Computed values

According to DFT (r2SCAN), ScN (scandium nitride) (Fm$\bar{3}$m, #225) (in tension along [110], other stresses relaxed) has a distance between the Sc-N neighbours that the load stretches most (at 0% tensile strain) of 2.249 Å, a distance between the Sc-N neighbours that the load stretches most (at 1% tensile strain) of 2.259 Å, a distance between the Sc-N neighbours that the load stretches most (at 2.5% tensile strain) of 2.274 Å and a distance between the Sc-N neighbours that the load stretches most (at 5% tensile strain) of 2.301 Å.